First-principles data

Compound; System; Method; Remark; Result
amorphous HfO₂ with 6.7×10¹⁴ OH/cm²; "reaction O-H* + HfCp(NMe2)3 → O-Hf(C5H5)(NMe2)2* + HNMe2 (HfCp(NMe2)3 = (cyclopentadienyl)tris(dimethylamido)hafnium) at a full inhibitor layer of 1-octanethiol (bound by OctSH + OH* → C8H17S* + H2O; 4.2 per nm²), less one molecule per cell,, 1.19 nm² cell"; HSE06-D3(BJ)//r2SCAN+rVV10; "not checked against measurements; a spectator ligand has slipped on or left its metal; a surface atom is drawn up, over an unknown barrier; one patch of a glass that a learned potential made"; final-state energy with products adsorbed, relative to reactants at infinite separation 0.84 eV
TiN (100), bare; "tricarbonyl(trimethylenemethane)ruthenium adsorbed on a full inhibitor layer of benzaldehyde (bound by benzaldehyde → benzaldehyde*; 2.2 per nm²), less one molecule per cell,, 1.78 nm² cell, gas at 10 Pa"; transition-state theory on rev-vdW-DF2//r2SCAN+rVV10; "not checked against measurements; with estimated vibrations"; log10 of the equilibrium site occupancy (fraction of sites) by the intact molecule at 250 °C, neglecting reactions -7.8